hydroxylated In₂O₃ (bixbyite) (111), 3.4 bridging OH/nm^2, reaction O-InMe2* + OH → O-InMe(OH)* + Me (ligand's substitution by a radical; following O-H* + InMe3 → O-InMe2* + CH4; the grafted In is bonded to one O and one OH of the surface), surface cell area 1.78 nm²
functional: r2SCAN+rVV10
remark: not checked against measurements; the surface has already gained unpaired spins
E_ads before reaction (negative = bound): -1.34 eV

a-Ni₆₀Al₁₅N₂₅, melt-quenched, ferromagnetic initial moments
functional: PBEsol
remark: some light atoms bonded to each other; a learned potential made the glass
typical distance from each Al atom to its closest Al neighbor: 2.98 Å
Al-to-closest-N separation (typ.): 1.90 Å
Al-to-closest-Ni separation (typ.): 2.40 Å
typical distance from each N atom to its closest N neighbor: 2.91 Å
N-to-closest-Ni separation (typ.): 1.83 Å
typical distance from each Ni atom to its closest Ni neighbor: 2.41 Å

monoclinic HfO2 in P21/c, Al on Hf's site next to Al on Hf's site, net spin 0 μB at charge 0 and 1 μB at charge -1, in a metastable form at charge -1
functional: HISS
remark: a lower electronic state was found; one charge is never the lowest (negative U); one vibration describes it poorly; the host also self-traps holes; such barriers missed their lab check, and real ones can be far lower
classical hole capture barrier at charge -1 from the configuration coordinate diagram: 0.22 eV

La- and V-codoped o-ZrO₂ (Pca2₁), La at 3.12% and V at 3.12% of the cation sublattice, 0 GPa, Zr₃₀LaVO₆₄ quasirandom supercell, single configuration
functional: r2SCAN
remark: not checked against measurements
mean high-frequency relative permittivity: 5.09